DFT results

[HSE06] Sb2Se2Te in R-3m, sheet, 1 layer: theoretical minimum direct energy gap = 1.354 eV
[PBEsol] ordered Sc0.5Ga0.5N in R-3m: a-axis lattice constant = 3.109 angstrom, c lattice constant = 14.77 angstrom
[PBE] hcp Co in P63/mmc, (10-10) surface, 8.6 Å film: WF = 4.72 eV [observed: Co (P63/mmc): work function = 5 eV (approximate mid-value of reported values)]
[PBE+D3] Ca4SnPbO8 (calcium tin lead oxide) in P2/m: formation energy from the elements = -2.31 eV atom⁻¹
[PET-OMAD-S (machine-learned potential)] SnZnSi2O6 (001) in C2/c, film 10.2 angstroms in thickness: γ_surf = 0.60 J m⁻²
[SevenNet-0 (machine-learned potential)] In2NP in P3m1, neutral point defect V_{N}, 36-atom host supercell, chemical potentials taken from the elemental phases: ΔEf = -0.22 eV
[PBE] Rb2MgZnH6 (rubidium magnesium zinc hydride) in Fm-3m: average electron effective mass = 0.28 m₀
[PET-OMat-S (machine-learned potential)] CsLi2AuS2 (cesium lithium gold sulfide) in C2/m: formation energy from the elements = -0.95 eV atom⁻¹
[LDA] Hf2Mo2CN in Cmmm, point defect B_{N}, 1 of 4 replaced (remark: doubtful: it includes the strain energy of another functional's geometry): ΔE_sub = 3.35 eV
[PBEsol] ordered Sc0.6In0.4N (100) in C2/m, film 14.0 angstroms in thickness: theoretical minimum direct energy gap = 0.257 eV
[PBE+D3(BJ)] SnPtS2Se2 in C2/m (remark: doubtful: the gap is so narrow that the bands may be inverted): average electron effective mass = 0.43 m₀
[PBEsol] B20 manganese monosilicide (001) in P213, film 8.9 angstroms in thickness: WF = 4.41 eV